DFT results

Calculations on TaTiNb₄Si₄ in #83 (ε_biax = +1% in the (001) plane) with SevenNet-0 (machine-learned potential) (remark: without LO-TO splitting) yield a highest phonon wavenumber at q = 0 (without LO–TO splitting) of 381 cm⁻¹.
Calculations on CoPd₇ in #225 with r2SCAN meta-GGA (remark: without LO-TO splitting) yield a highest phonon wavenumber at q = 0 (without LO–TO splitting) of 239 cm⁻¹.
Calculations on NiRu₃Cu₈ in #164 (at the lattice parameters of Co₃NiCu₈) with r2SCAN meta-GGA (remark: without LO-TO splitting) yield a highest phonon wavenumber at q = 0 (without LO–TO splitting) of 315 cm⁻¹.
Calculations on ZnHgSe₂ in #8 (-1% axial strain in the [001] direction) with MACE-MPA-0 (machine-learned potential) (remark: without LO-TO splitting) yield a highest phonon wavenumber at q = 0 (without LO–TO splitting) of 193 cm⁻¹.
Calculations on In₃GaAl₂P₆ in #115 with r2SCAN meta-GGA (remark: without LO-TO splitting) yield a highest phonon wavenumber at q = 0 (without LO–TO splitting) of 446 cm⁻¹.
With MACE-MPA-0 (machine-learned potential), we obtain for Sc₅AlN₆ in #10 (remark: without LO-TO splitting) a highest phonon wavenumber at q = 0 (without LO–TO splitting) of 667 cm⁻¹.
With GGA-PBEsol, we obtain for hcp V (remark: without LO-TO splitting) a highest phonon wavenumber at q = 0 (without LO–TO splitting) of 338 cm⁻¹.
Calculations on CaLa₂VO₆ in #148 with r2SCAN meta-GGA (remark: without LO-TO splitting) yield a highest phonon wavenumber at q = 0 (without LO–TO splitting) of 692 cm⁻¹.